crystal, space group, case, theory, remark, result
Hg6S5Se, #12, -, optB88-vdW, doubtful: it includes the strain energy of another functional's geometry, energy of formation -0.07 eV per atom
Y2In2GaN5, #166, -0.75% biaxial strain in the (10-10) plane, HSE06, -, computed band gap 2.39 eV
K2RbBiF6, #146, -, r2SCAN, -, volume 20.7 Å³ per atom
RbSnInBr4Cl2, C2, -0.8% biaxial strain in the (001) plane, LDA, -, volume 34.0 Å³ per atom